{"formula": "α-cristobalite SiO2 (101) with a trimethylsiloxy grafting density of 2.4 nm⁻² and a surface OH density of 2.4 nm⁻²", "case": "intact adsorbed iPrOH, 0.61 nm⁻² coverage", "xc": "r²SCAN on r²SCAN+rVV10 geometries", "remark": "one of several forms of this termination", "vacuum level with the adsorbate relative to that of the adsorbate-free surface [eV]": -0.10}
{"formula": "am-Al2O3 with a surface OH concentration of 7.2 per nm²", "case": "intact adsorbed SiH2, 0.90 nm⁻² coverage", "xc": "r²SCAN on r²SCAN+rVV10 geometries", "remark": "one small patch, and a learned potential made the glass; the surface is metastable, as it has a lower form; at best metastable, as a reacted form is lower; a bond of the surface opens", "vacuum level with the adsorbate relative to that of the adsorbate-free surface [eV]": -0.04}